DFT results

crystal; symmetry; functional; vibrational free energy (50 K) [meV/atom]; vibrational free energy (100 K) [meV/atom]; vibrational free energy (200 K) [meV/atom]; vibrational free energy (298 K) [meV/atom]; vibrational free energy (600 K) [meV/atom]; vibrational free energy (1000 K) [meV/atom]
Cu2CoSnSe4; I-42m, tetragonal; DFT-r2SCAN; 26; 21; -1; -35; -181; -435
BaSrMnS3; Pnma, orthorhombic; r2SCAN+rVV10; 31; 27; 8; -22; -157; -395